{"compound": "CaCuSF", "space_group": "P4/nmm", "method": "r²SCAN", "one-dimensional r.m.s. amplitude of vibration of calcium atoms at 298 K [Å]": 0.089, "one-dimensional r.m.s. amplitude of vibration of copper atoms at 298 K [Å]": 0.131, "one-dimensional r.m.s. amplitude of vibration of sulfur atoms at 298 K [Å]": 0.089, "one-dimensional r.m.s. amplitude of vibration of fluorine atoms at 298 K [Å]": 0.092}